Computed values

r2SCAN+rVV10 run on Si(111), with one Br on each top Si atom, etch step (*Si)3SiBr + HBr(g) → (*Si)2SiBr2 + *SiH (HBr breaking the Si-Si back bond), 1.15 nm² cell finished: product-state length of the new Si-Br bond = 2.20 Å, product-state length of the new Si-H bond = 1.50 Å